Computed values

* amorphous-phase InGaZnO4, Zn atom (neighbours O at 1.96, 1.96, 2.08 and 2.20 Å; H at 1.75 Å; nearest metal Ga at 2.84 Å; 1.75 Å from the defect) at an O vacancy holding two H (charge +1; as two H on metals; the missing O was bonded to 1 Ga and 2 Zn; nearest metals Zn at 1.7 Å, Zn at 2.6 Å, Ga at 3.5 Å, Zn at 3.5 Å and Zn at 3.5 Å): HSE06 on r2SCAN geometries (remark: a learned potential made the glass; this form is never the stable one in HSE06) net s spin on the atom (in its PAW sphere) 0.010 electrons, net p spin on the atom (in its PAW sphere) 0.027 electrons, net d spin on the atom (in its PAW sphere) 0.031 electrons